## Ga6P3As2Sb in Pm, monoclinic, F_i^{0}, 24-atom cell
r²SCAN results
largest shift of a host atom: 0.207 Å

## ordered MgS0.5Te0.5 in I-42d, tetragonal
r²SCAN results
volume: 28 Å³ per atom

## Y4Cu4O4SeS3 in I4mm, tetragonal
MACE-MPA-0+D3(BJ) (machine-learned potential) results
volume: 15 Å³ per atom

## LiBa2PtO6 in Fm-3m, cubic, Pd_Pt, 1 in 4
GGA-PBEsol results
density of states within about 0.4 eV of the Fermi level: 0.779 states/eV per atom

## orthorhombic LaVO3, P_O (5-fold site), 1 in 24
r2SCAN+D3(BJ) results
remark: not the ground state; doubtful: it includes the strain energy of another functional's geometry
substitution energy: 6.5 eV

## Nb4AuSiC2 in P-6m2, hexagonal, V_C^{0}, 32-atom cell, from the pure elements
r²SCAN results
formation energy: 2.6 eV

## RuPdGa2 in Fm-3m
HSE results
calculated band gap: 0.0 eV

## double perovskite NaLa2RuO6, Li_Na, 1 in 4
GGA-PBEsol results
remark: not the ground state
substitution energy: -0.6 eV

## Ir10CoNi in Cm, monoclinic
MS1 results
net magnetic moment: 0.2 μB per atom

## Mn2CoSn in F-43m, Cr substituting for Mn (next to 4 Mn and 4 Sn), 1 in 16
r2SCAN+rVV10 results
remark: doubtful: the run may have ended in a false, metastable or unconverged electronic or spin state
density of states within about 0.4 eV of the Fermi level: 0.376 states/eV per atom
spin polarisation near the Fermi level: -2.77 %
net spin moment of the cell: 71 μB
largest spin moment on one atom: 3.915 μB

## In7Te10 in R32, Sn substituting for In (site 1 of 3), 1 in 14
r²SCAN results
remark: doubtful: a missing or small moment may come from starting with too little spin, or none
calculated widest gap near the Fermi level: 0.947 eV
calculated gap between filled and empty levels: 0.000 eV

## zinc-blende BeSe in F-43m, Ru substituting for Be, 1 in 27
GGA-PBEsol results
net spin moment of the cell: 2 μB
largest spin moment on one atom: 1.077 μB

## CoTeS2 in R-3m, rhombohedral, P_S, 7.14% P
PBEsol+DMFT results
largest lasting moment of a d shell in the paramagnet: 0.125 μB
largest instantaneous moment of a d shell: 1.309 μB

## monoclinic HfO2 in P21/c, Cd substituting for Hf, 25% Cd
r²SCAN results
net spin moment of the cell: 2 μB
largest spin moment on one atom: 0.518 μB

## Sn2Ge2S3Se5 in Pm, monoclinic
PBEsol+D3 results
hole mass (harmonic mean over directions): 0.431 m_e

## Li8Rh4Al3Ga in P-43m, cubic
r²SCAN results
remark: doubtful: two programs disagree under PBEsol
refractive index at 193 nm: 1.163

## ordered In0.75Al0.25N in Pmn21, orthorhombic, V_In^{0} (site 2 of 3), 32-atom cell
HSE results
remark: doubtful: the moment doesn't fit the electron count, so bands are partly filled on this k-mesh
calculated gap between filled and empty levels: 0.000 eV
net spin moment of the cell: 2 μB
largest spin moment on one atom: 0.569 μB

## ZrNb2C3 in Immm, orthorhombic, V_C^{0} (site 1 of 2), 30-atom cell
GGA-PBEsol results
density of states within about 0.4 eV of the Fermi level: 0.311 states/eV per atom

## RuNi2Cu in R3m, rhombohedral
r2SCAN+rVV10 results
remark: doubtful
net magnetic moment: 0.4 μB per atom

## Mg5Pt2 (001) in C2/c, monoclinic, 7.5 Å film
HSE results
density of states within about 0.2 eV of the Fermi level: 0.344 states/eV per atom

## ordered Ba0.5Sr0.5 (10-10) in P-3m1, trigonal, 7.4 Å film
HSE results
work function: 2.3 eV

## L12 TiPd3, As_Pd, 1 in 24
HSE results
substitution energy: 2.2 eV

## BaFe2H6, thin (10-11)-oriented layer, about 9 Å thick (on the ordered crystal's own axes)
HSE results
calculated band gap: 0.0 eV

## TlCuS in P4/nmm, N substituting for S, 1 in 8
SG4 results
remark: doubtful: it includes the strain energy of another functional's geometry
substitution energy: 3.1 eV